Computed values

- Ni5GeSi (P4/mmm), In(Ge), 1 in 4: mBEEF (remark: doubtful: it includes the strain energy of another functional's geometry) energy of substitution 1.18 eV
- GeSi2 (P2/m), Sn(Si) (next to 2 Ge and 2 Si), 1 in 16: PET-OMAD-S (machine-learned potential) energy of substitution 0.54 eV
- Y3AuAl3Ge2 (P31m), Lu(Y), 1 in 9: DFT-PBEsol energy of substitution 0.23 eV
- Hf2ZrSn2Se10 (P-1), Br substituting for Se (next to 1 Hf and 2 Sn), 1 in 20: rVV10 energy of substitution -1.23 eV
- anti-ThCr2Si2-type La2BiO2, C(O), 1 in 10: DFT (r2SCAN) energy of substitution 8.59 eV
- tetragonal SrCuO2, Sc(Sr), 1 in 8: AM05 (remark: doubtful: it includes the strain energy of another functional's geometry) energy of substitution -1.68 eV
- Ta5Si3 (Fmmm), Au substituting for Ta (site 1 of 3), 1 in 20: DFT (r2SCAN) energy of substitution 2.57 eV
- AgCu19 (P-1), Ni(Cu) (site 9 of 10), 1 in 38: MS1 (remark: doubtful: it includes the strain energy of another functional's geometry) energy of substitution 0.10 eV
- Au12Ge (Im-3), Pd(Au), 1 in 24: WC (remark: doubtful: it includes the strain energy of another functional's geometry) energy of substitution -0.31 eV
- Sr2MgRh4As3 (C222), Ru(Rh) (site 2 of 3), 1 in 12: hybrid DFT (HSE06) (remark: doubtful: it includes the strain energy of another functional's geometry) energy of substitution 0.39 eV
- ordered Mg0.5Cd0.5S (P-4m2), Cu(Mg), 1 in 8: OFR2 (remark: doubtful: it includes the strain energy of another functional's geometry) energy of substitution 3.23 eV
- FeAlGe (P4_2/mmc), Cu(Fe), 1 in 8: DFT (r2SCAN) energy of substitution 0.21 eV